Simulation summary

β-trisilicon tetranitride [#176], native N interstitial (N_i), charge 0, spin 1/2, about Cs symmetry, nucleus: N with 1 N at 1.31 Å and 2 Si at 1.68 to 1.83 Å, part of the defect and with the most spin
functional: DD-PBE0 on HSE06 geometries
¹⁴N isotropic hyperfine coupling constant: 13.5 MHz
¹⁴N anisotropic hyperfine constant b (A∥ = a + 2b): 24.1 MHz
¹⁴N NQCC: -3.70 MHz
atomic spin population (Voronoi partitioning): 0.459 electrons